Formula & Symmetry & Case & Method & Remark & Result \\
\hline
amorphous In-Ga-Zn-O (In:Ga:Zn = 3:1:2) & - & O atom (bonded to 1 In and 2 Ga; 3.64 Å from the defect) at interstitial H (charge -1; as H on metal; nearest metals Zn at 1.6 Å, Zn at 1.8 Å, Zn at 3.0 Å, Zn at 3.6 Å and Ga at 3.7 Å) & LAK on r²SCAN geometries & such values missed their lab check; a learned potential made the glass; usually not the lowest form at this charge; includes a lasting rearrangement of the glass & ¹⁷O NMR quadrupolar coupling parameter C_Q 5.24 MHz \\
amorphous ternary oxide containing indium and gallium in a mole ratio of 1 to 2 & - & O atom (neighbours Ga at 1.85 Å (which has 5 O), Ga at 1.89 Å (5 O), In at 2.28 Å (5 O)), defect-free, melt-quenched sample 3, broadened by 1 eV, energy scale aligned to the experimental peak of ZnO & r²SCAN with half a core hole & not checked against measurements; a learned potential made the glass & O K-edge XAS peak cross-section (1st of 3 peaks) 1.40 Mb; X-ray absorption cross-section σ at the 2nd of 3 O K-edge peaks 1.08 Mb; O K-edge XANES peak cross-section (peak 3 of 3) 0.56 Mb \\
4H-SiC & P63mc & interstitial Au, 4H polytype, charge +1, no free-carrier scattering, 1e20 defects/cm³, averaged over directions & r²SCAN + T-matrix and Boltzmann transport & this method missed its lab check on dopants that give free carriers; the defect's scattering is probably a little low; rough, as a distortion around the defect is nearly unstable; its structure depends on the supercell's size & phonon thermal conductivity at 200 K 116 W/m-K; phonon thermal conductivity at 400 K 86.1 W/m-K; phonon thermal conductivity at 600 K 68.2 W/m-K \\
monoclinic (P21/c) Hf0.5Zr0.5O2 with Y on 9.38% of the cation sites and V on 9.38% of the cation sites & - & stress-free, one quasi-random Hf13Zr13Y3V3O64 cell & r²SCAN & not checked against measurements & shortest axis of the pseudocubic unit cell 5.133 Å; intermediate pseudocubic lattice constant 5.167 Å; longest edge of the pseudocubic cell 5.376 Å \\
amorphous Si3N4 bearing 4.3 NH2 groups and 4.3 NH groups per square nanometer & - & O atom (in a molecule with no bond to the surface; bonded to H and C; donating an H bond to O) of intact adsorbed hexafluoroacetylacetone (enol), at a coverage of 0.86/nm² & PBEsol ΔSCF on r²SCAN+rVV10 geometries & its lab check passed, but had no case like this; one small patch, and a learned potential made the glass; the surface is metastable, as it has a lower form; at best metastable, as a reacted form is lower; less sure, as electrons probably drifted into a level that the hole pulls down; a charge-transfer final state, so the main line may lie higher & O 1s BE (vs. E_vac of the adsorbate-free surface, one-point calibration to experiment) 538.09 eV \\
bare Ag(111) following nitrogen adsorption, 1.2 × 10¹⁴ cm⁻² N added & - & reaction 1/2 N2(g) → N(surface), 0.86 nm² slab cell & rev-vdW-DF2//r²SCAN+rVV10 & r2SCAN+rVV10 missed its lab check & avg. reaction energy, zero to current coverage 2.87 eV \\
gas-phase dissociative ionization e⁻ + La(NH2)(NMe2)2 → La(NH2)(NMe2)⁺ + NMe2 + 2 e⁻ & - & - & B2GP-PLYP-D3(BJ)//ωB97X-D3(BJ) & not checked against measurements & 0 K thermochemical threshold energy 8.22 eV \\
amorphous In-Ga-Zn-O (In:Ga:Zn = 3:1:1) & - & O atom (bonded to 3 In and 1 Zn at 1.92 to 2.28 Å), sample 6, generated by quenching, no defect introduced & HSE06 on r²SCAN geometries & such values missed their lab check; a learned potential made the glass & ¹⁷O NMR quadrupolar coupling parameter C_Q -1.03 MHz \\
C & Fd-3m & substitutional Pd, charge 0, spin 1, about C3v symmetry, nucleus: Pd with 7 C at 1.85 to 2.50 Å, part of the defect and with the most spin & HSE06 & - & integrated spin magnetization in the atom's Voronoi volume 0.501 electrons; s-projected spin magnetization within the atom's PAW sphere -0.003 electrons; spin-up minus spin-down p occupation in the atom's PAW sphere 0.144 electrons; d contribution to the site's PAW-sphere spin magnetisation 0.303 electrons; f component of the site's PAW-sphere spin magnetisation 0.003 electrons \\
CH3C(CH3)NH* → CH3C(CH2)NH* + H* on Hf/N-terminated HfN(100) & - & - & harmonic transition-state theory on RPBE//rev-vdW-DF2 & the barrier may be far too high, as the path may not begin at the reactant's lowest pose & log10(k1/s⁻¹), forward step, T = 200 °C 5.5; log10(k1/s⁻¹), forward step, T = 300 °C 7.0; log10(k1/s⁻¹), forward step, T = 400 °C 8.0; log10 of the site-normalized backward rate constant in s⁻¹ at unit coverages, 300 °C 0.9; common logarithm of the reaction probability per molecule striking the surface from the gas at 300 °C -3.6 \\
hydroxylated anatase TiO2(001) slab with 4.7 terminally bound OH per nm² of surface & - & Zr atom (in C6H18N3Zr; bonded to 3 N, and to 3 O of the surface) of the adsorbed product of the step O-H* + Zr(NMe2)4 → O-Zr(NMe2)3* + HNMe2, at a coverage of 0.78/nm² & PBEsol ΔSCF on r²SCAN+rVV10 geometries & its lab check passed, but had no case like this; the real surface's full reconstruction is left out; its calibration, in a metal, may not carry over; the product may have lower forms; less sure for a transition metal in a compound & Zr 3d5/2 BE (vs. E_vac of the adsorbate-free surface, one-point calibration to experiment) 186.27 eV \\
Ge–Si bond oxidation reaction between GeH(SiH3)(OH)-SiH3 (cluster representation of SiGe) and the aqueous H2O2/HCl system & - & 3 additional explicit water molecules, 1 M preassociated etchant, stepwise oxidation & ωB97M-V/SMD//B3LYP-D4 & this method missed its lab check; ωB97M-V's barriers for Ge and SiGe are far above those from measured etch rates & maximum Gibbs energy rise from the reactants or any minimum to a later transition state at 25 °C 88.6 kJ/mol; log10 of the pseudo-first-order Eyring rate constant per bond in s⁻¹ at 25 °C and 1 mol/L preassociated etchant -2.7 \\
beta-Ga2O3 & - & Ga-site Mg next to Ga-site Mg, charge 0, spin 1, on the Ga site with 4 O at a mean 1.84 Å and the Ga site with 6 O at a mean 2.00 Å, about C1 symmetry, nucleus: Mg with 4 O at 1.87 to 1.99 Å, part of the defect, 1.97 Å from the atom with the most spin & HSE06 & - & ²⁵Mg NQCC -17.0 MHz; η 0.10; integrated spin magnetization in the atom's Voronoi volume -0.007 electrons; s-projected spin magnetization within the atom's PAW sphere -0.003 electrons; spin-up minus spin-down p occupation in the atom's PAW sphere -0.003 electrons \\
OH⁻ attack on Si(SiH3)3-H (a cluster representing silicon) with Si–H cleavage in water & - & microsolvated by 6 extra waters, 1 mol/L etchant, associative route & ωB97M-V/C-PCM//B3LYP-D4 & this method missed its lab check & ΔGRC relative to isolated reactants (T = 25 °C) 33.1 kJ/mol; free energy of the Si–O bond-forming transition state TS1 relative to the isolated reactants at 25 °C 54.7 kJ/mol; ΔG of the adduct intermediate with respect to the separate reactants at 25 °C 36.3 kJ/mol; ΔG(TS2, Si–H cleavage + H transfer) vs. separated reactants at 25 °C 78.2 kJ/mol; Gibbs free energy of the product complex relative to the separated reactants at 25 °C -50.6 kJ/mol \\
InGaZnO4 (R3m) with Ta on 11.1% of the Ga sites (1.4×10²¹ cm⁻³) & - & crystal with Ga and Zn in separate layers, periodic array of neutral dopants, at the undoped r2SCAN lattice, site symmetry m, no spin-orbit coupling & TASK on r²SCAN geometries & the same calculation in HSE06 missed its lab check; another form is close in energy, and other methods may prefer it & Moss–Burstein shift from rigid-band filling of the pure host to the same electron concentration 1.798 eV; optical mass for the same number of electrons added to the frozen bands of the undoped host 0.639 m_0; unscreened plasma energy Ep for an equal density of conduction electrons in the frozen band structure of the undoped crystal 2.43 eV \\
CdI2-type HfS2 & - & Hf-site vanadium & DD-RSH-CAM & - & minimum V–S interatomic distance in charge state 0 2.30 Å; off-center displacement of V (charge state 0) 0.08 Å; minimum V–S interatomic distance in charge state -1 2.48 Å; off-center displacement of V (charge state -1) 0.00 Å; minimum V–S interatomic distance in charge state -2 2.56 Å; off-center displacement of V (charge state -2) 0.00 Å \\
wurtzite AlN & P63mc & B on Al's site next to Mg on Al's site, charge -1, atom: N with 1 B at 1.59 Å, 2 Al at 1.89 to 1.90 Å and 1 Mg at 2.07 Å, 1.6 Å from the defect & r²SCAN ΔSCF & such values missed their lab check & ΔBE(N 1s) vs. defect-free bulk -0.79 eV; initial-state component of the nitrogen 1s XPS chemical shift, referenced to the defect-free host -0.72 eV; core-hole screening component of the nitrogen 1s XPS chemical shift vs. the defect-free crystal -0.07 eV \\
Al(N,N'-diisopropylacetamidinate)(C2H5)2 adsorbed on Al-terminated Ni2Al3(10-11) & - & iPr-amd: N,N'-diisopropylacetamidinate & optB88-vdW//rev-vdW-DF2 & the same calculation in rev-vdW-DF2 missed its lab check; some starts fell apart, so it may be short-lived & adsorption energy, with more negative values meaning stronger binding -1.93 eV; formation energy relative to Al(s), CH4(g), NH3(g) and H2(g) 5.93 eV \\
Mg-substituted wurtzite ZnS (16.7% cation-site substitution) & - & 0 GPa, one Zn40Mg8S48 quasirandom supercell, spatially uniform +P to −P switching through P6_3/mmc & r²SCAN+rVV10 & - & volume per cation site at the transition state 39.40 Å^3; axial ratio c/a at the transition state 1.425; computed band gap (at the transition state) 2.02 eV \\
subsurface Cl_i at the Al-terminated γ-TiAl(110) surface & - & indices of the four-atom cell, 1.5 Cl atoms/nm², most stable site 2.15 to 5 Å deep & RPBE on rescaled rev-vdW-DF2 geometries & the same calculation in rev-vdW-DF2 missed its lab check on pure metals; metastable, as a structure with a displaced host atom lies lower & E_abs of Cl (gas ref. HCl − 0.5 H2, exothermic negative) 3.51 eV; relative energy (on-surface chlorine taken as zero) 4.56 eV \\
polar orthorhombic (Pca21) HfO2 with Al on 6.25% of the cation sites and H on 3.12% of the anion sites & - & fully relaxed, single Hf30Al2O62H2 SQS & LDA & not checked against measurements & orientationally averaged ε∞ 5.12 \\
Co & Fm-3m & free-standing 2.94 nm thick (100) film, 17 atomic layers, 300 K, current along [001] & RPBE on rescaled PBEsol geometries & not checked against measurements; a lower magnetic state may have been missed & Sharvin conductance per unit width with EF shifted by -0.2 eV 51.7 G₀/nm; Sharvin conductance per unit width with EF shifted by -0.1 eV 53.8 G₀/nm; Sharvin conductance per unit width with EF shifted by +0.1 eV 57.5 G₀/nm; Sharvin conductance per unit width with EF shifted by +0.2 eV 55.8 G₀/nm \\
Ir(111) surface with a 1/4 ML (2×2) oxygen overlayer in fcc hollow sites & - & surface O atom (bonded to 3 Ir, and to B of the adsorbate; level with the adsorbate-free surface's top heavy atom) beside intact adsorbed BMe3, at a coverage of 0.98/nm² & RPBE ΔSCF on r²SCAN+rVV10 geometries & its lab check passed, but had no case like this & O 1s core-level binding energy (CLBE, Fermi-level reference, aligned to one measured peak) 530.75 eV \\
PtS2 bilayer with antiparallel layers shifting laterally from AbC AcB to AbC BaC stacking order & - & site letters run upward through the stack, cations lowercase and anions uppercase & optB86b-vdW & not checked against measurements & max. interlayer shear stress 565 MPa \\
diffusion of the Cu self-interstitial along the Σ5 (310)[001] symmetric tilt grain boundary in θ-CuAl2 & - & - & PBEsol & not checked against measurements & Em along [001] 1.13 eV; Em along [1-30] 1.76 eV; minimum migration barrier over directions, relative to the bulk value 0.44 eV; migration barrier in the easiest direction minus the bulk's, plus the segregation energy -0.57 eV \\
SiHCl3 adsorbed on Si-terminated C54-TiSi2(111) precovered with 3.7 N(CH3)2 per nm² & - & 1.36 nm² cell & RPBE//rev-vdW-DF2 & the same calculation in rev-vdW-DF2 missed its lab check on clean surfaces; a pose with a barely broken bond is lower; an adsorbed state may be short-lived & adsorption energy penalty vs. the clean surface (positive = weaker binding) 0.03 eV \\
antiferrodistortive SrTiO3 & - & Ti-site Ru, charge +2, spin 1, about C1 symmetry, nucleus: Sr with 12 O at 2.65 to 2.86 Å, 3.4 Å from the atom with the most spin & DD-PBE0 on HSE06 geometries & some of the distortion may be the host's own & CQ(⁸⁷Sr) 10.5 MHz; integrated spin magnetization in the atom's Voronoi volume 0.002 electrons \\
amorphous In-Ga oxide (In:Ga = 1:5) & - & O atom (bonded to 2 In and 2 Ga; 3.66 Å from the defect) at an O vacancy with one H 2.2 Å away (charge -1; as H on metal; the missing O was bonded to 3 Ga; the metals nearest to the vacant site are Ga at 1.5 Å, Ga at 1.6 Å, Ga at 2.2 Å, In at 3.2 Å and Ga at 3.4 Å) & r²SCAN & such values missed their lab check; a learned potential made the glass; metals trap two of the electrons, and in HSE06 such forms are almost never as stable as charge +1 & ¹⁷O NMR quadrupolar coupling parameter C_Q -2.05 MHz; quadrupole asymmetry parameter η 0.86 \\
MgO & Fm-3m & Mg-site Os, total magnetic moment 2 μB for q = +2 and 1 μB for q = +1 & HSE06 & the carrier changes its orbital on the way; from an extrapolated curve; such barriers missed their lab check, and real ones can be far lower & classical electron trapping barrier from configuration-coordinate potential energy curves, defect charge +2 before capture 1.80 eV; classical barrier for hole capture at charge state +1 (configuration-coordinate diagram) 0.37 eV \\
hafnon (HfSiO4) & - & Ru interstitial migration, path: the lowest for long-range travel along one line, charge +1 & PBEsol & a change of spin could lower the barrier; the supercell may bias an open shell's anisotropy; not checked against measurements & slope of migration energy vs. tensile biaxial strain in the (001) plane -68 meV/%; strain sensitivity of the diffusion (migration) barrier, ∂Em/∂ε, uniaxial stress along [100], tension positive -32 meV/% \\
aqueous cleavage of the Ge-Ge bond of Ge(OGeH3)(GeH3)2-GeH3 (a cluster model of germanium under its native oxide) by water & - & in neat water with 3 additional explicit waters, associative route & PBE0-D3(BJ)/SMD//B3LYP-D4 & this method missed its lab check; the change with temperature is unreliable; ωB97M-V's barriers for Ge and SiGe are far above those from measured etch rates & per-bond log10 TST rate (rate in s⁻¹) in water alone at T = 80 °C -9.2; per-bond log10 TST rate (rate in s⁻¹) in water alone at T = 160 °C -6.8 \\
monoclinic ZrO2 & P21/c & La on Zr's site next to a vacancy of O, charge +2, spin 1/2, on the O site with 3 Zr at a mean 2.09 Å, about C1 symmetry, nucleus: O with 2 Zr at 1.98 to 2.19 Å and 1 La at 2.40 Å, 2.43 Å from the atom with the most spin & r²SCAN on HSE06 geometries & in a test radical the isotropic part was over 25% off the all-electron value & Fermi contact hyperfine coupling a_iso of ¹⁷O -41.4 MHz; anisotropic ¹⁷O hyperfine coupling constant b (A∥ = a + 2b) -34.6 MHz \\